* BAs (F-43m) at 6.25% Sn occupancy of the B site (2.3×10²¹ Sn atoms per cm³), periodic array of neutral dopants, at the undoped r2SCAN lattice, no spin-orbit coupling: DFT (r2SCAN) (remark: the same calculation in HSE06 missed its lab check) optical effective mass for the same electron doping modeled by a rigid Fermi-level shift in the undoped host 0.404 m_e, unscreened plasmon energy of the undoped host at matched electron density in the rigid-band approximation (RBA) 2.79 eV
* diamond (Fd-3m) with B on 3.12% of the C sites (5.5×10²¹ cm⁻³), periodic array of neutral dopants, at the undoped r2SCAN lattice, no spin-orbit coupling: LAK on r2SCAN geometries (remark: the same calculation in HSE06 missed its lab check) optical effective mass of the undoped host at the same hole concentration in the rigid-band approximation 0.548 m_e, unscreened plasma energy of the undoped host in the rigid-band approximation at the same hole concentration 3.74 eV
* BAs (F-43m) at 3.12% Ge occupancy of the B site (1.1×10²¹ Ge atoms per cm³), periodic array of neutral dopants, at the undoped r2SCAN lattice, no spin-orbit coupling: TASK on r2SCAN geometries (remark: the same calculation in HSE06 missed its lab check) optical effective mass for the same electron doping modeled by a rigid Fermi-level shift in the undoped host 0.347 m_e, unscreened plasmon energy of the undoped host at matched electron density in the rigid-band approximation (RBA) 2.13 eV
* BP (F-43m) at 6.25% C occupancy of the B site (2.7×10²¹ C atoms per cm³), periodic array of neutral dopants, at the undoped r2SCAN lattice, no spin-orbit coupling: DFT (r2SCAN) (remark: the same calculation in HSE06 missed its lab check) optical effective mass for the same electron doping modeled by a rigid Fermi-level shift in the undoped host 0.443 m_e, unscreened plasmon energy of the undoped host at matched electron density in the rigid-band approximation (RBA) 2.89 eV
* cubic BN (F-43m) with a 6.25% Be fraction on the B sublattice (5.3×10²¹ cm⁻³), periodic array of neutral dopants, at the undoped r2SCAN lattice, no spin-orbit coupling: TASK on r2SCAN geometries (remark: the same calculation in HSE06 missed its lab check) optical effective mass of the undoped host at the same hole concentration in the rigid-band approximation 0.723 m_e, unscreened plasma energy of the undoped host in the rigid-band approximation at the same hole concentration 3.18 eV
* HfS2 (P-3m1) with P on 5.56% of the S sites (1.7×10²¹ cm⁻³), bulk layered crystal, periodic array of neutral dopants, at the undoped r2SCAN+rVV10 lattice, no spin-orbit coupling: TASK on r2SCAN+rVV10 geometries (remark: the same calculation in HSE06 missed its lab check) optical effective mass of the undoped host at the same hole concentration in the rigid-band approximation 0.954 m_e, unscreened plasma energy of the undoped host in the rigid-band approximation at the same hole concentration 1.55 eV
* bulk BP (F-43m) in which 1.56% of the boron sites are occupied by tin (impurity density 6.7×10²⁰ cm⁻³), periodic array of neutral dopants, at the undoped r2SCAN lattice, no spin-orbit coupling: LAK on r2SCAN geometries (remark: the same calculation in HSE06 missed its lab check) optical effective mass for the same electron doping modeled by a rigid Fermi-level shift in the undoped host 0.378 m_e, unscreened plasmon energy of the undoped host at matched electron density in the rigid-band approximation (RBA) 1.56 eV
* Cl-doped 2H-MoSe2 (P63/mmc) with 1% of Se sites substituted (3.2×10²⁰ cm⁻³), bulk layered crystal, periodic array of neutral dopants, at the undoped r2SCAN+rVV10 lattice, site symmetry 3m, no spin-orbit coupling: r2SCAN on r2SCAN+rVV10 geometries (remark: the same calculation in HSE06 missed its lab check; another form is close in energy, and other methods may prefer it) optical effective mass for the same electron doping modeled by a rigid Fermi-level shift in the undoped host 0.638 m_e, unscreened plasmon energy of the undoped host at matched electron density in the rigid-band approximation (RBA) 0.835 eV
* Zn-doped InAlP2 (P-4m2, 3.12% of Al sites substituted, 3.4×10²⁰ cm⁻³), ordered alloy, periodic array of neutral dopants, at the undoped r2SCAN lattice, no spin-orbit coupling: TASK on r2SCAN geometries (remark: the same calculation in HSE06 missed its lab check) optical effective mass of the undoped host at the same hole concentration in the rigid-band approximation 0.580 m_e, unscreened plasma energy of the undoped host in the rigid-band approximation at the same hole concentration 0.899 eV
* SiGe (F-43m) at 6.25% Zn occupancy of the Si site (1.5×10²¹ Zn atoms per cm³), ordered alloy, periodic array of neutral dopants, at the undoped r2SCAN lattice, no spin-orbit coupling: LAK on r2SCAN geometries (remark: the same calculation in HSE06 missed its lab check) optical effective mass of the undoped host at the same hole concentration in the rigid-band approximation 0.405 m_e, unscreened plasma energy of the undoped host in the rigid-band approximation at the same hole concentration 3.16 eV
* BAs (F-43m) with Sn on 1.56% of the B sites (5.7×10²⁰ cm⁻³), periodic array of neutral dopants, at the undoped r2SCAN lattice, no spin-orbit coupling: DFT (r2SCAN) (remark: the same calculation in HSE06 missed its lab check) optical effective mass for the same electron doping modeled by a rigid Fermi-level shift in the undoped host 0.330 m_e, unscreened plasmon energy of the undoped host at matched electron density in the rigid-band approximation (RBA) 1.54 eV
* Ta-doped 2H-MoTe2 (P63/mmc) with 4.17% of Mo sites substituted (5.4×10²⁰ cm⁻³), bulk layered crystal, periodic array of neutral dopants, at the undoped r2SCAN+rVV10 lattice, no spin-orbit coupling: LAK on r2SCAN+rVV10 geometries (remark: the same calculation in HSE06 missed its lab check) optical effective mass of the undoped host at the same hole concentration in the rigid-band approximation 1.18 m_e, unscreened plasma energy of the undoped host in the rigid-band approximation at the same hole concentration 0.794 eV